Computed values

A Zn atom (neighbours O at 1.92, 2.03 and 2.24 Å; H at 1.67 Å; nearest metal Zn at 2.88 Å; 1.67 Å from the defect) at an O vacancy holding one H (charge -1; as H on metal; the missing O was bonded to 2 In and 2 Zn; nearest metals In at 1.5 Å, In at 2.1 Å, Zn at 2.5 Å, Zn at 2.6 Å and Ga at 3.9 Å) in a-InGaZnO₄ at a low density of 5.24 g/cm³ was studied in r2SCAN ΔSCF (remark: not checked against measurements; a learned potential made the glass; metals trap two of the electrons, and in HSE06 such forms are almost never as stable as charge +1; without the cell's charged background, about 0.2 eV higher per unit of positive charge), where its Zn 2p XPS binding energy shift vs. the mean over Zn atoms in the defect-free film equals 0.49 eV.
Within RPBE//r2SCAN+rVV10, the reaction SiH3(g) + Cl* → SiH3Cl(g) (abstraction by a radical) at a surface Ge atom on Cl-covered Ge(111) (1.25 nm² cell) (remark: r2SCAN+rVV10 missed its lab check on barriers; its electronic state is in doubt) is found to have a ΔE‡_rev (adsorbed products) of 1.41 eV and an overall reaction barrier, maximum energy rise from any state to a subsequent state, including product desorption of 0.15 eV.
one Mg atom on free-standing monolayer h-BN with a six-atom hole (one ring) whose 6 rim atoms each carry one H was studied in HSE06+rVV10 on r2SCAN+rVV10 geometries (remark: the same calculation in r2SCAN+rVV10 missed its lab check), where its binding energy at the most stable site, relative to the free atom (positive = bound) equals 0.17 eV, its saddle-point energy for passing through, measured from the free-atom limit equals 1.90 eV, its most favourable site energy, adatom on the perfect sheet taken as zero equals -0.01 eV and its saddle-point energy for permeation through the sheet, relative to an adatom on the pristine sheet equals 2.06 eV.
An inhibitor layer of (dimethylamino)trimethylsilane (bound by SiMe3(NMe2) → SiC5H14N* + ½ H2) on clean ruthenium (0001) surface (slab cell with a surface area of 1.57 nm²) was studied in r2SCAN+rVV10 (remark: this method missed its lab check on layers' densities and losses), where its saturation coverage, until sites run out or further molecules gain over 1.1 eV less than the first equals 1.9 molecules per nm².
Within PBE0-D3(BJ), the gas-phase reaction BiH2(OMe) → BiH3 + HCHO (remark: not checked against measurements) is found to have an enthalpy change of the reaction at 298 K of 86.6 kJ mol⁻¹ and an entropy of reaction at 298 K and 1 bar of 142 J/(mol K).
Within optB88-vdW//r2SCAN+rVV10, HfI4 adsorbed on a full inhibitor layer of acetylacetone (enol) (bound by Hacac → C5H7O2* + ½ H2; 2.7 per nm²) on clean copper (111) surface (slab cell with a surface area of 1.48 nm²) (remark: not checked against measurements; it binds more strongly between the inhibitors) is found to have a molecular adsorption energy, E(surface + molecule) − E(surface) − E(molecule) of -0.64 eV.
ferroelectric Pca21-phase HfO₂ with uncompensated V_O (1.56% of O sites) (unclamped Hf₃₂O₆₃ supercell, homogeneous polarization inversion via centrosymmetric Pbcm, O shifting across the cation planes) was studied in r²SCAN (remark: not checked against measurements), where its switching barrier Eb equals 174.0 meV per formula unit, its energy offset of the reversed-polarization state from the starting state, without dopant migration equals 0.0 meV per formula unit and its Ps along c (ΔP/2) equals 68.8 μC cm⁻².
The etch step (*Ge)(*Si)(*SiCl)SiCl + HCl(g) → (*Ge)(*SiCl)SiCl2 + *SiH (HCl breaking the Si-Si back bond; Ge in place of one of the site's Si neighbours) on Si(100)-(2×1):Cl with one Cl per dimer atom (1.18 nm² slab model) was studied in transition-state theory on RPBE//r2SCAN+rVV10 (remark: r2SCAN+rVV10 missed its lab check on barriers; a higher saddle may lie on the way), where its log10 of the reaction rate per free site in s⁻¹ from the gas phase at 1 Torr and 25 °C equals -35.5, its log10 of the reaction rate per free site in s⁻¹ from the gas phase at 1 Torr and 250 °C equals -19.1 and its log10 of the reaction rate per free site in s⁻¹ from the gas phase at 1 Torr and 600 °C equals -10.2.
Within r2SCAN+rVV10, tetrakis(dimethylamido)hafnium adsorbed on disordered RuO₂/Ru(0001) with 3.8 OH nm⁻², a stand-in for ruthenium's native oxide (slab cell with a surface area of 1.57 nm²) (remark: not checked against measurements; a structure isn't fully relaxed; includes a change of the surface's moments; includes a rearrangement of the surface; one patch of a glass that a learned potential made) is found to have a molecular adsorption energy, E(surface + molecule) − E(surface) − E(molecule) of -3.82 eV.
a vacuum-separated ZrO₂ (110) slab containing 8 cation planes and constructed from the non-centrosymmetric orthorhombic structure (space group Pca2_1) ([001] polar axis, added O coverage of 1 per 37 Å² on each face, bound as peroxide) was studied in PBEsol on r2SCAN+rVV10 geometries (remark: not checked against measurements), where its surface energy γ (mean of both faces, relative to the crystal and free O2 at 0 K) equals 1.5 J/m², its relative energy (references: bulk monoclinic P21/c and free O₂, 0 K) equals 481.1 meV per cation, its ΔE_bulk of the parent phase relative to the m-phase (P21/c) equals 52.3 meV per cation, its peroxide formation energy per added O, referenced to the clean slab and O₂ (negative = exothermic) equals -0.111 eV and its absolute electrostatic potential energy difference between the vacuum regions on either side of the slab equals 0.01 eV.
Within r2SCAN+rVV10, (110)-oriented RuAl with a clean surface (A = 1.00 nm² per surface cell) (remark: r2SCAN+rVV10's magnetism here may be an artefact) is found to have a Φ of 4.83 eV.
the reaction CH2CHCHCH* → CHCHCHCH* + H* on Si-terminated hexagonal MoSi2(10-11) was studied in optB88-vdW//rev-vdW-DF2 (remark: not checked against measurements), where its ΔEr (each adsorbed species calculated separately) equals -0.04 eV.
Within rev-vdW-DF2, the band of the C-C stretch of CH3 bonded to C (mixed with the rock of CH3 bonded to C; bend of CH bonded to two C and Ru; one mode per cell) at the reacting site after the step O-H* + Ru(EtCp)(dmpd) → O-Ru(EtCp)* + Hdmpd (dmpd = 2,4-dimethylpentadienyl) on SiO₂(101) (α-cristobalite, 4.9 single silanols/nm²) (A_cell = 1.6 nm²) (remark: not checked against measurements; the product may have lower forms) is found to have a surface-normal component of the infrared intensity per cell of 0.2 km/mol.
CHC on the Si-terminated PtSi(011) surface (axes b < a < c) was studied in rev-vdW-DF2, where its net charge of the adsorbed species by Bader analysis equals -0.77 e, its adsorption-induced work function shift Δφ for a surface area of 1.58 nm² per adsorbate equals -0.24 eV and its highest unscaled harmonic adsorbate frequency ω_max equals 3364 1/cm.
Within ωB97M-V//ωB97X-D3(BJ), cleavage of free NbFCl₄⁺ into NbFCl₃ and Cl with the charge retained on the Cl fragment (remark: not checked against measurements) is found to have a D(0 K) of 5.50 eV.
gaseous HfCl3(OEt) (name: trichloro(ethoxo)hafnium) was studied in binary-encounter-Bethe (BEB) theory on Hartree-Fock orbitals with an ωB97M-V threshold (remark: not checked against measurements; Hartree-Fock's electronic state may differ from DFT's), where its electron-impact total ionization cross section (TICS) at 100 eV equals 18.8 Å², its electron-impact total ionization cross section (TICS) at 200 eV equals 15.0 Å², its electron-impact total ionization cross section (TICS) at 500 eV equals 8.78 Å² and its electron-impact total ionization cross section (TICS) at 1000 eV equals 5.32 Å².
CH₃NC adsorbed on the Mo (111) facet was studied in RPBE//rev-vdW-DF2 (remark: the same calculation in rev-vdW-DF2 missed its lab check), where its E_form (ref. CH₄(g), NH₃(g), H₂(g)) equals 2.56 eV.
The reaction Hf* + 2 BCl3(g) → [2 B in Hf's place, with 2 Cl adsorbed]* + HfCl4(g) at a top Hf atom (originally bonded to 6 O) on bare monoclinic HfO2(-111) (1.31 nm² cell) was studied in RPBE//r2SCAN+rVV10 (remark: not checked against measurements), where its energy of reaction for the conversion equals -3.22 eV.
Within r2SCAN-D4/SMD//B3LYP-D4, the aqueous cleavage of the B-N bond of B(OH)2-NHB(NH2)2 (a cluster model of boron nitride) by F⁻ (associative pathway, 3 additional explicit waters, etchant concentration 1 mol/L) (remark: this method missed its lab check) is found to have a Gibbs energy ΔG at 25 °C of the third intermediate (an adduct) referenced to infinitely separated reactants of 51.6 kJ mol⁻¹, a Gibbs free energy change at 25 °C on going from the separated reactants to transition state 4 (breaking of the B-N bond) of 60.8 kJ mol⁻¹ and a G_rel of the product complex (25 °C, reference: infinitely separated reactants) of 3.2 kJ mol⁻¹.
Within ωB97M-V//ωB97X-D3(BJ), the gas-phase dissociation Mo(CO)2(CNMe)⁻ → Mo(CO)(CNMe)⁻ + CO (CNMe: methyl isocyanide) (remark: not checked against measurements) is found to have a D(0 K) of 2.21 eV.
Within r2SCAN with a full core hole, an O atom (of a hydroxyl; neighbours Zn at 1.92 Å (which has 4 O), In at 2.18 Å (5 O); H at 0.990 Å; 0.99 Å from the defect) at interstitial H (charge +1; as a hydroxyl; nearest metals Zn at 2.4 Å, In at 2.5 Å, Ga at 2.5 Å, Ga at 2.5 Å and Zn at 2.6 Å) in amorphous indium gallium zinc oxide with an atomic ratio of In:Ga:Zn = 2:1:2 (1 eV smearing, energy calibration from the experimental ZnO peak position) (remark: such values missed their lab check; a learned potential made the glass) is found to have a X-ray absorption onset E_onset at the O K edge (0.25 Mb criterion) of 533.72 eV, an E_centroid (O K-edge XAS, 528–548 eV) of 539.18 eV and a position of the only O K-edge absorption peak of 538.1 eV.
Off-center C on V's site in VSi2 (P6222) was studied in RPBE + defect scattering theory (remark: not checked against measurements; only the initial slope, as a whole at.% may add far less), where its direction-averaged residual resistivity per atomic percent in the dilute limit equals 65.0 μΩ cm per at.%.
Sn_Mo defect in a free-standing 2H-MoS₂ monolayer was studied in rev-vdW-DF2 (remark: such values missed their lab check), where its (+/0) charge transition level above the VBM equals 0.08 eV, its (+/0) charge transition level below the CBM equals 1.64 eV, its position of the +1/0 defect transition level relative to E_vac equals -6.08 eV, its (0/−) charge transition level above the VBM equals 0.95 eV, its (0/−) charge transition level below the CBM equals 0.78 eV and its position of the 0/-1 defect transition level relative to E_vac equals -5.21 eV.
Within rev-vdW-DF2, the sublimation 1/2 Fe2(C4H14NSi2)4(s) → FeC8H28N2Si4(g) (C4H14NSi2 has SMILES C[SiH](C)[N-][SiH](C)C) (molecular crystal, space group P-1, 1 formula unit per primitive cell) (remark: this method missed its lab check on differences between like compounds; the crystal's bond lengths may be wrong, to judge by measurements; this functional's sublimation energies depend on the pseudopotentials) is found to have an electronic sublimation energy (no vibrational corrections) of 189.6 kJ mol⁻¹ and an enthalpy of sublimation at 298 K, estimated as the static sublimation energy minus 2RT of 184.7 kJ mol⁻¹.
Hᵢ in wurtzite ZnO (chemical potentials referenced to the elemental phases) was studied in r2SCAN with HSE06 band edges (remark: not checked against measurements), where its formation energy with the Fermi level at midgap equals -0.30 eV and its favoured charge state with the Fermi energy at the middle of the band gap equals 1 e.
oxygen vacancy in amorphous indium–gallium–zinc oxide (In:Ga:Zn atomic ratio 4:2:3) (simulation cell of 168 atoms, sample ID 4) was studied in HISS + transition-state theory with r2SCAN prefactors (remark: a learned potential made the glass; not checked against measurements), where its base-10 logarithm of the defect diffusivity in cm²/s at 100 °C, Fermi energy at the conduction band edge, with trapping at charge 0 equals -19.6, its base-10 logarithm of the defect diffusivity in cm²/s at 200 °C, Fermi energy at the conduction band edge, with trapping at charge 0 equals -15.7, its base-10 logarithm of the defect diffusivity in cm²/s at 300 °C, Fermi energy at the conduction band edge, with trapping at charge 0 equals -13.3 and its base-10 logarithm of the defect diffusivity in cm²/s at 400 °C, Fermi energy at the conduction band edge, with trapping at charge 0 equals -11.6.
Within r2SCAN+rVV10 with HSE06 band edges, B_{Se} in 2H-MoSe₂ is found to have an upper limit of the stable charge-state range of 0.00 e and a minimum stable charge state of -1 e.
An O atom (bonded to 2 In and 1 Zn; 1.82 Å from the defect) at interstitial H (charge -1; as a hydroxyl; nearest metals In at 2.6 Å, Zn at 2.6 Å, In at 2.7 Å, Zn at 2.7 Å and In at 2.8 Å) in amorphous indium gallium zinc oxide with an atomic ratio of In:Ga:Zn = 5:1:6 was studied in r²SCAN (remark: such values missed their lab check; a learned potential made the glass; the structure isn't a minimum in HSE06; it may ionize in a larger cell; metals trap two of the electrons, and in HSE06 such forms are almost never as stable as charge +1; the sign means little, as η is near 1), where its ¹⁷O quadrupole coupling constant (C_Q) equals 3.09 MHz and its asymmetry ηQ of the quadrupole coupling tensor equals 0.98.
a single Ag adatom on free-standing pristine graphene under 4% biaxial tensile strain (saddle-point geometry for through-sheet diffusion) was studied in r2SCAN+rVV10, where its distance from the sheet's mid-plane equals 0.51 Å, its Bader charge on the Ag atom equals 0.58 e, its Hirshfeld magnetic moment of Ag equals 0.10 μ_B, its net magnetic moment (spin) equals 1 μ_B, its shortest Ag-C distance equals 2.03 Å and its sheet distortion energy (E_dist) equals 12.35 eV.
Within r2SCAN + SOC, A15 Zr₃Au (cell and coordinates from the r²SCAN meta-GGA) is found to have a Fermi velocity averaged over the Fermi surface of 3.76 ×10⁵ m/s.
Mg_{Zn} in sphalerite ZnSe (uncharged) was studied in r²SCAN, where its Mg–Se interatomic distance (4 closest Se neighbours) equals 2.54 Å and its longitudinal force constant ΦL(Mg–Se) for the 4 Se atoms nearest to Mg equals 4.4 eV/Å².
Co/Si-terminated CoSi(100) with one Co atom 4.3 Å below the surface replaced by Ga was studied in BEEF-vdW on rescaled rev-vdW-DF2 geometries (remark: the same calculation in rev-vdW-DF2 missed its lab check on pure metals; the clean slab may be magnetic), where its substitutional formation energy E_f (μ_Ga from gaseous GaH₃ minus 3/2 H₂, μ_Co from ferromagnetic solid Co) equals 1.19 eV.